Na14LiBa14N6 in Fm-3m | DFT (r2SCAN) | stiffness coefficient c11: 11.5 GPa | stiffness coefficient c12: 5.3 GPa | stiffness coefficient c44: 4.9 GPa
TlNi(CO3)2 in R-3 | r2SCAN+U shifted to the HSE06 gap | long-wavelength refractive index: 2.42 | high-frequency relative permittivity: 5.86 | n(589 nm): 2.20 | birefringence Δn at long wavelengths: 0.838 | refractive-index anisotropy at 589 nm: 0.349 | direct-transition absorption onset at α = 1 × 10⁴ cm⁻¹: 1.11 eV